At the DFT (r2SCAN) level, Ba2MgAu6Si in R-3m shows a reflectivity (450 nm) of 54 %, a reflectivity (550 nm) of 51 %, a reflectivity (633 nm) of 57 % and a reflectivity (650 nm) of 59 %. According to DFT (r2SCAN), Ta5Nb4In2 in C2/m has a reflectivity (450 nm) of 49 %, a reflectivity (550 nm) of 55 %, a reflectivity (633 nm) of 58 % and a reflectivity (650 nm) of 58 %. At the DFT (r2SCAN) level, HoNiAl$_{2}$ in Cmcm shows a reflectivity (450 nm) of 52 %, a reflectivity (550 nm) of 53 %, a reflectivity (633 nm) of 56 % and a reflectivity (650 nm) of 57 %. At the DFT (r2SCAN) level, Sc5Co2 in C2/c shows a reflectivity (450 nm) of 54 %, a reflectivity (550 nm) of 54 %, a reflectivity (633 nm) of 55 % and a reflectivity (650 nm) of 55 %. According to DFT (r2SCAN), LiY$_{6}$Al$_{5}$ in Cmmm has a reflectivity (450 nm) of 56 %, a reflectivity (550 nm) of 59 %, a reflectivity (633 nm) of 59 % and a reflectivity (650 nm) of 59 %. At the DFT (r2SCAN) level, Fe2Al3Si3 in P21/c shows a reflectivity (450 nm) of 50 %, a reflectivity (550 nm) of 48 %, a reflectivity (633 nm) of 47 % and a reflectivity (650 nm) of 47 %. At the DFT (r2SCAN) level, Ca$_{3}$Ni$_{4}$P$_{4}$ in Immm shows a reflectivity (450 nm) of 37 %, a reflectivity (550 nm) of 44 %, a reflectivity (633 nm) of 45 % and a reflectivity (650 nm) of 45 %. According to DFT (r2SCAN), PtSnSb in P2$_{1}$/c has a reflectivity (450 nm) of 57 %, a reflectivity (550 nm) of 52 %, a reflectivity (633 nm) of 49 % and a reflectivity (650 nm) of 49 %. At the DFT (r2SCAN) level, Y$_{6}$PSe$_{3}$S$_{2}$ in C2/m shows a reflectivity (450 nm) of 11 %, a reflectivity (550 nm) of 46 %, a reflectivity (633 nm) of 66 % and a reflectivity (650 nm) of 68 %. According to DFT (r2SCAN), Sr$_{2}$BiPdO$_{6}$ in P2$_{1}$/c has a reflectivity (450 nm) of 33 %, a reflectivity (550 nm) of 30 %, a reflectivity (633 nm) of 25 % and a reflectivity (650 nm) of 24 %. At the DFT (r2SCAN) level, Mg2TiIn4 in I4/mmm shows a reflectivity (450 nm) of 66 %, a reflectivity (550 nm) of 64 %, a reflectivity (633 nm) of 62 % and a reflectivity (650 nm) of 62 %. According to DFT (r2SCAN), BaPt2Si2 in Fddd has a reflectivity (450 nm) of 44 %, a reflectivity (550 nm) of 55 %, a reflectivity (633 nm) of 57 % and a reflectivity (650 nm) of 58 %.